Calculated properties

Q: What does r²SCAN on HSE06 geometries give for the As_N–Be_Ga complex in wurtzite gallium nitride in P6_3mc (charge 0, spin 1/2, about Cs symmetry, nucleus: Ga with 4 N at 1.94 to 1.95 Å, 4.77 Å from the atom with the most spin, mean of 2 alike) (remark: the sign means little, as η is near 1)?
A: The nuclear quadrupole coupling constant (NQCC) of gallium-69 is 3.10 MHz.

Q: What does DFT-HSE06 give for the Zn_Ga–Li_i complex in beta-gallium oxide in C2/m (charge +1, spin 1/2, on the Ga site with 4 O at a mean 1.84 Å, about C1 symmetry, nucleus: Ga with 4 O at 1.82 to 1.89 Å, 3.24 Å from the atom with the most spin)?
A: The nuclear quadrupole coupling constant (NQCC) of gallium-69 is 24.7 MHz, the nuclear quadrupole coupling asymmetry η is 0.80, the N↑ − N↓ in the atom's Voronoi cell is -0.003 electrons, the atomic s spin population ρs (PAW sphere) is -0.002 electrons, the p-projected spin magnetization within the atom's PAW sphere is -0.003 electrons and the d-orbital spin population in the atom's PAW sphere is 0.002 electrons.